Simulation summary

According to r²SCAN ΔSCF on r²SCAN+rVV10 geometries, a Ta atom (bonded to 5 Cl, and to N and 2 Ta of the surface) of intact adsorbed TaCl5 on clean, distorted cubic TaN(100) surface (coverage 0.65 per nm²) (remark: its lab check passed, but had no case like this; the thin slab distorts; the surface is metastable, as it has a lower form; the slab is probably too thin, so it may be 0.4 eV off; less sure for a transition metal in a compound) has a core-level Ta 4f7/2 binding-energy shift (relative to the substrate's own line) of -0.25 eV, an initial-state part of the Ta 4f7/2 shift (relative to the substrate's own line) of -0.24 eV and a final-state (screening) part of the Ta 4f7/2 shift (relative to the substrate's own line) of -0.01 eV.